DFT results

seligmannite (PbCuAsS₃) / r2SCAN / formation energy: -0.40 eV per atom
MgB₄ (magnesium tetraboride) in Pnma, #62 / r2SCAN / lattice thermal conductivity in its best direction at 300 K by the Boltzmann equation in r2SCAN: 17.07 W/(m K)
SrBiSb in P2₁/m, #11 / r2SCAN+rVV10 / formation energy: -0.78 eV per atom
BeHCl in Immm, #71 / HSE06 with spin-orbit coupling / computed band gap: 5.92 eV
La₂Hf₂O₅S₂ in I4/mmm, #139 / r2SCAN with independent particles and HSE06's gap, where absorption reaches 1 per μm (remark: 0.70 eV above the gap) / photon energy at which absorption reaches 1 per μm: 3.99 eV
Be₂Si₂Bi₃P in C2, #5 / r2SCAN+rVV10 / density: 6.36 g/cm³ / energy above competing phases: 268 meV/atom / cohesive energy: 3.42 eV/atom
Ca₃Cu₄Zn₄ in I4̄3m, #217, (411)-oriented surface / r2SCAN / surface energy: 1.08 J/m²
W2C in P-31m, (11-21) surface / r2SCAN / surface energy: 2.49 J/m²
YGeH in Cmcm, #63 / r2SCAN / volume: 15.6 Å³ per atom
RbSr(CO₃)F in P6̄m2, #187 / rev-vdW-DF2 / net magnetic moment: 0.00 μB per atom
Sr2NiMoO6 in I4/m / Boltzmann equation in r2SCAN+U / share of the lattice thermal conductivity that is tunnelling between modes at 300 K by the Boltzmann equation in r2SCAN+U: 17.00 % / mean width of the phonons, as a share of their frequency, at 300 K by the Boltzmann equation in r2SCAN+U: 3.50 %
CuGaSnS4 in I-4 / r2SCAN / lattice thermal conductivity in its best direction at 300 K by the Boltzmann equation in r2SCAN: 12.05 W/(m K) / rise in the lattice thermal conductivity in r2SCAN at 300 K with one isotope of each element: 2.44 %
ZrNbO₄F in P222₁, #17 / HSE06 / computed least direct gap: 4.85 eV / density: 4.78 g/cm³ / energy above competing phases: 38 meV/atom
Ca₃SnF₂ in Pnma, #62, temperature: 600, bands: hse06, carriers: holes, doping: 19 / phonons at Γ and the response to a field (r2SCAN) / static permittivity, as AMSET was given it: 21.7 / polar phonon's effective energy: 25 meV
Ti4NbGe3 in I4/mcm / r2SCAN / density: 6.47 g/cm³ / energy above competing phases: 40 meV/atom / cohesive energy: 5.28 eV/atom / states at Fermi level: 0.67 per eV per atom
InSbS₄ in P2/m, #10 / Boltzmann equation in r2SCAN+rVV10 / share of the lattice thermal conductivity that is tunnelling between modes at 300 K by the Boltzmann equation in r2SCAN: 2.00 % / ratio of the best direction's lattice thermal conductivity to the worst's at 300 K by the Boltzmann equation in r2SCAN: 6.28 / lattice thermal conductivity in its worst direction at 300 K by the Boltzmann equation in r2SCAN: 1.86 W/(m K) / mean width of the phonons, as a share of their frequency, at 300 K by the Boltzmann equation in r2SCAN: 2.20 % / mean lattice thermal conductivity at 300 K by the Boltzmann equation in r2SCAN: 7.91 W/(m K)
ZnSnF₆ (zinc hexafluorostannate) in R3̄, #148 / r2SCAN+U / bulk modulus: 26 GPa
half-Heusler VCoSb / r2SCAN / resistivity times mean free path: 22.5 10⁻¹⁶ Ω m² / resistivity times mean free path, along the best axis: 22.5 10⁻¹⁶ Ω m² / resistivity times mean free path, along the worst axis: 22.5 10⁻¹⁶ Ω m² / spin polarisation of the current, negative for the minority spin: 100 %
Zn₃BeS₄ in I4̄2m, #121, temperature: 300 / Boltzmann equation in r2SCAN / mean lattice thermal conductivity in r2SCAN at 300 K: 18.8 W/(m K) / lattice thermal conductivity in its worst direction at 300 K by the Boltzmann equation in r2SCAN: 18.46 W/(m K) / ratio of the best direction's lattice thermal conductivity to the worst's at 300 K by the Boltzmann equation in r2SCAN: 1.06 / mean width of the phonons, as a share of their frequency, at 300 K by the Boltzmann equation in r2SCAN: 0.75 % / share of the lattice thermal conductivity that is tunnelling between modes at 300 K by the Boltzmann equation in r2SCAN: 0.55 %
Ra₃Si₆O₉N₄ in P3, #143 / HSE06 / computed least direct gap: 5.91 eV / computed band gap with spin-orbit coupling: 5.65 eV
Bi₂(SeO₃)₃ (bismuth(III) selenite) in P2₁/c, #14 / r2SCAN+rVV10 / shear modulus: 23 GPa / Young's modulus: 58 GPa
Sc₃Bi₂Se in Fddd, #70 / r2SCAN, for the best-conducting or the mean polarisation (remark: above a zero of ε1 at 0.79 eV that is too damped to count) / energy of the lowest plasmon for the best-conducting or the mean polarisation: 15.91 eV
Pd₅Al₂ in Cccm, #66 / r2SCAN / formation energy: -0.68 eV per atom
HfIrSi in Pnma, #62 / r2SCAN / net magnetic moment: 0.00 μB per atom